Computed values

| formula | space group | case | functional | remark | result |
|---|---|---|---|---|---|
| SrSc2O4 | Fd-3m | cadmium substitutional on scandium, sublattice concentration 1/8 | DFT (PBEsol) | doubtful | computed gap between filled and empty levels 0.038 eV |
| KH3Cu2S2O10 | C2/m | gold substitutional on copper, sublattice concentration 1/4 | DSH | - | computed gap between filled and empty levels 4.369 eV; largest spin moment on one atom 0.900 μB |
| CaMg6VO8 | P4/mmm | neutral vacancy on the oxygen sublattice (next to 1 Ca and 5 Mg), 32 atoms per supercell | HSE06 hybrid DFT | - | computed gap between filled and empty levels 2.550 eV; net spin moment of the cell 6 μB; largest spin moment on one atom 2.397 μB |
| Sc2SiO5 | I41/amd | neutral vacancy on the silicon sublattice, 32 atoms per supercell | HSE06 hybrid DFT | - | computed gap between filled and empty levels 2.837 eV; net spin moment of the cell 4 μB; largest spin moment on one atom 0.744 μB |